Computed values

[B2GP-PLYP-D3(BJ)//ωB97X-D3(BJ)] gas-phase ion-pair dissociation e⁻ + CH2FCHF → C2H3F⁺ + F⁻ + e⁻, parent molecule: 1,2-difluoroethyl radical (remark: not checked against measurements): thermochemical threshold energy at 0 K = 8.72 eV
[RPBE//r2SCAN+rVV10] β-ZrF4(100) surface, reaction Zr* + 4 F* + SiI4(g) → Zr vacancy + ZrF3I(g) + SiFI3(g) at a top Zr atom (originally bonded to 6 F), 1.54 nm² supercell (remark: r2SCAN+rVV10 missed its lab check on which materials etch): overall reaction energy per atom removed = 0.52 eV
[LAK on r2SCAN geometries] amorphous Ga-Zn oxide (Ga:Zn = 2:1), Zn atom (bonded to 4 O; 3.86 Å from the defect) at interstitial H (charge -1; as H on metal; nearest metals Ga at 1.6 Å, Ga at 2.1 Å, Ga at 2.9 Å, Zn at 3.1 Å and Zn at 3.2 Å) (remark: such values missed their lab check; a learned potential made the glass; usually not the lowest form at this charge; includes a lasting rearrangement of the glass): quadrupole coupling C_Q of ⁶⁷Zn = -31.4 MHz
[r2SCAN+rVV10] bare Mo(110) surface, MoO2Cl2 adsorbed on a full inhibitor layer of acetylacetone (enol) (bound by Hacac → C5H7O2* + ½ H2; 3.3 per nm²), surface cell area 1.54 nm² (remark: the adsorbed precursor is ionized, so this holds only at about one per cell): shortest distance from the molecule's O to an inhibitor's H = 2.43 Å, height of the precursor's Mo above the undisturbed layer's top heavy atom = 2.1 Å, net Bader charge of the adsorbed molecule = -0.50 e
[rev-vdW-DF2//r2SCAN+rVV10] a-HfO2 with 6.7 F/nm², ligand transfer F* + Hhfac → hfac* + HF, which hands hfac to a top Hf atom (originally bonded to 5 F and 1 O), 1.19 nm² supercell (remark: r2SCAN+rVV10 missed its lab check on barriers; a higher saddle may lie on the way; a lower path may exist; one patch of a glass that a learned potential made; the barrier may be largely the molecule's release from another site; the surface is metastable, as it has a lower form): activation barrier (from the adsorbed state) = 0.98 eV, transition-state energy (relative to the separated reactants) = -0.08 eV, reverse barrier (from the adsorbed products) = 0.07 eV, overall barrier (largest rise from any state to a later one, desorption included) = 0.98 eV
[RPBE//PBE0-D3(BJ)] the gas-phase reaction IrO2 → Ir + O2 (remark: the same calculation in ωB97M-V missed its lab check on main-group barriers; the saddle lies below the separated products): activation enthalpy at 298 K (one step) = 438.6 kJ/mol
[optB88-vdW//r2SCAN+rVV10] methylated amorphous SiO2 (a model of SiOCH), with 2.8 Si-CH3 and 1.4 OH per nm², reaction [C4H10O3Si]H* + RuO4 → [C4H10O3Si]ORuO2(OH)* at a full inhibitor layer of butyltrihydroxysilane (bound by Si(nBu)(OH)3 → SiC4H11O3* + H*; 2.8 per nm²), 1.45 nm² cell (remark: not checked against measurements; an unconfirmed saddle; one patch of a glass that a learned potential made; the slab may have a lower form): transition-state energy (relative to the separated reactants) = 0.44 eV, activation barrier (from the adsorbed state) = 1.04 eV
[r2SCAN with HSE06 band edges] B4 C1 (No. 8), Mo interstitial (remark: a lower state may be missing; a charge may not be stable): zero phonon line (electron capture at charge +1) = 2.24 eV, relaxation energy (electron capture at charge +1) = 0.15 eV, mean phonon energy (electron capture at charge +1) = 86 meV, lower bound on the Huang Rhys factor (electron capture at charge +1) = 1.8, classical barrier to nonradiative capture (electron capture at charge +1) = 7.25 eV, emission width at 300 K (electron capture at charge +1) = 0.28 eV
[DFT (PBEsol)] interstitial hydrogen at the commensurate Ti(0001)/Al3Sc(111) interface, 0.87 nm² of interface per solute atom, supercell with 1:4 surface cells, rotation angle 0°, in-plane strains in Ti of -1.6% and -1.6% (remark: not checked against measurements; an idealized interface, with no sites tried inside the Ti): segregation energy from an interstitial site in bulk Al3Sc (negative if bound) (most stable site) = -1.34 eV
[RPBE//r2SCAN+rVV10] H-covered diamond(001)-2×1, reaction H* → H(g) (desorption of a radical) at a surface C atom, 1.01 nm² supercell (remark: not checked against measurements): desorption energy = 4.44 eV
[r2SCAN+rVV10] extra O atom on the Se side of free-standing Janus monolayer MoSSe in the 2H phase (remark: not checked against measurements): binding energy of the free neutral atom to the sheet (positive if bound) = 2.50 eV
[optB88-vdW//rev-vdW-DF2] reaction Ru(CH3NC(CH3)NCH2)(Me-amd)* → Ru(Me-amd)* + CH3NC(CH3)NCH2* on Al-terminated RuAl(100), Me-amd: N,N'-dimethylacetamidinate (remark: this method puts whole depositions too far uphill): reaction energy (each species adsorbed separately) = 0.36 eV
[harmonic free energies on rev-vdW-DF2] layer of adsorbed I atoms on Si-terminated ZrSi2(021) (c < a < b setting), supercell area of 0.92 nm² (remark: not checked against measurements; rough, and ignores reactions; a lower bound, as no denser layer was counted): equilibrium coverage (200 °C, under 10 Pa of I2) = 6.6 per nm², equilibrium coverage (300 °C, under 10 Pa of I2) = 6.6 per nm², equilibrium coverage (400 °C, under 10 Pa of I2) = 6.6 per nm²
[a collision-limit estimate on ωB97M(2)//PBE0-D3(BJ) with Lindemann falloff] the gas-phase reaction Rh(cod)Cp → RhCp + cod, cod: 1,5-cyclooctadiene (remark: not checked against measurements; the products need a change of spin): log10 of an upper bound on the rate constant in s⁻¹ (300 °C, in 100 Pa of N2) = -16.0
[r2SCAN on r2SCAN+rVV10 geometries] adsorbate-free Si(100) with buckled Si-Si dimers in a p(2×2) arrangement, F atom (bonded to C; one of 6 alike) of intact adsorbed hexafluoroacetylacetone (enol), surface coverage 0.85 nm⁻²: Bader charge of F (ground state) = -0.67 e, Bader charge of F (with the core hole, counting its charge) = 0.07 e, adsorbate's gain of Bader electrons with the core hole (which overstates the charge transfer) = 0.15, range of the initial-state F 1s shifts over the like atoms (highest less lowest) = 0.38 eV
[DFT (PBEsol)] the Σ11 (113)[1-10] symmetric tilt grain boundary in rock-salt MgO (remark: not checked against measurements): grain boundary energy = 2.577 J/m²